DFT results

CdSiAsP in I2_12_12_1, #24
functional: r2SCAN meta-GGA
direction-averaged optical dielectric constant: 10.41
direction-averaged n(0): 3.227

ZnMgGeO4 in Imma, #74
functional: DFT (PBEsol)
direction-averaged optical dielectric constant: 3.987
direction-averaged n(0): 1.997

Cs2I3Br in Cm
functional: DFT (PBEsol)
direction-averaged optical dielectric constant: 4.094
direction-averaged n(0): 2.023

MgZnGa2Al2O8 in Imm2
functional: AK13
direction-averaged optical dielectric constant: 3.140
direction-averaged n(0): 1.772

GaAl3Au4Zr4 in P-43m, #215
functional: r2SCAN+D3(BJ)-ATM
remark: doubtful
direction-averaged optical dielectric constant: 19.60
direction-averaged n(0): 4.427

Cu2SrSiS4 in I-42m, #121
functional: SG4
direction-averaged optical dielectric constant: 7.081
direction-averaged n(0): 2.661

Hg3MgCa2O6 in C2/m, #12
functional: DFT (PBEsol)
direction-averaged optical dielectric constant: 4.548
direction-averaged n(0): 2.132

Zr2BiLiO6 in R3, #146
functional: HLE16
direction-averaged optical dielectric constant: 4.689
direction-averaged n(0): 2.165

LiH3Si2O6 in Fdd2, #43
functional: DFT (PBEsol)
direction-averaged optical dielectric constant: 2.504
direction-averaged n(0): 1.582

MgKSbCl6 in P312, #149
functional: DFT (PBEsol)
direction-averaged optical dielectric constant: 3.145
direction-averaged n(0): 1.773
birefringence n∥ − n⊥ relative to the optic axis: -0.168

strontium magnesium pyrophosphate in C2, #5
functional: DFT (PBEsol)
direction-averaged optical dielectric constant: 2.821
direction-averaged n(0): 1.679

Mg3CdSeTe3 in Amm2
functional: DFT (PBEsol)
remark: doubtful
direction-averaged optical dielectric constant: 6.104
direction-averaged n(0): 2.471